At the r2SCAN+rVV10 level, a C atom (in C2H3O2; bonded to 2 O and C) of reacted acetic acid (split into C2H3O2 (on Hf) and H (on O)) on clean surface of HfO2 in the amorphous phase (coverage 0.84 per nm²) (remark: one small patch, and a learned potential made the glass; other products may be lower) shows a minimum C–O bond length of 1.22 Å, a longest C–O bond of 1.31 Å, a C-C bond distance of 1.50 Å and a vertical distance above the highest heavy atom of the adsorbate-free surface of 1.3 Å.